Tl2MnOsO6 (Fm-3m, no. 225) was studied in r2SCAN+U, where its closest Os–O contact distance equals 1.86 Å, its closest Mn–O contact distance equals 2.19 Å and its closest Tl–O contact distance equals 2.87 Å.
Nb2Te4O13 (P-1, no. 2) was studied in r²SCAN, where its closest Nb–O contact distance equals 1.82 Å and its closest Te–O contact distance equals 1.86 Å.
Within r2SCAN+U, Bi6Zn3Fe4O24 (P-1) is found to have a closest Fe–O contact distance of 1.84 Å, a closest Zn–O contact distance of 1.87 Å and a closest Bi–O contact distance of 2.00 Å.
Sr3In7Ga2 (Cmmm, no. 65) was studied in r²SCAN, where its closest In–Ga contact distance equals 2.68 Å, its closest Sr–In contact distance equals 3.35 Å and its closest Sr–Ga contact distance equals 3.60 Å.